When Ga9Ir2 (space group Pc) is calculated with HSE03, the N(E) within ~0.4 eV of E_F is 0.185 states/eV per atom. We ran SOGGA on the (11-20) surface of Ti4C2PSe (space group P-6m2) (4.8 Å film) (remark: doubtful: it includes the strain energy of another functional's geometry) and found that its surface energy γ is 2.51 J/m2. When the (10-10) surface plane of Ag5Se (space group P-62m) (17.5 Å film) is calculated with rMS-RPBEl, the E_vac − E_F is 4.82 eV. When a neutral Al vacancy in Sc2Ga8Al (space group P4/mmm) (44-atom cell, from the pure elements) is calculated with r2SCAN+SOC (remark: doubtful: it includes the strain energy of another functional's geometry), the defect formation enthalpy ΔH_f is 0.12 eV. When PbBa2Br3I3 (space group P-62m) is calculated with r2SCAN, the electron effective mass m* is 0.72 mₑ. We ran r2SCAN on Si(N) in anti-ReO3 copper nitride (1 in 8) and found that its computed energy gap between occupied and unoccupied states is 0.000 eV. When Pd2NiPt3Ca3Ge6 (space group F222) is calculated with PBEsol, the shear sound speed (polycrystalline) is 1.757 km s⁻¹ and the Θ_D (elastic) is 224.9 K. When the (001) surface of Ti2Rh (space group I4/mmm) (19.4 Å film) is calculated with r2SCAN+D3(BJ)-ATM, the E_vac − E_F is 4.20 eV.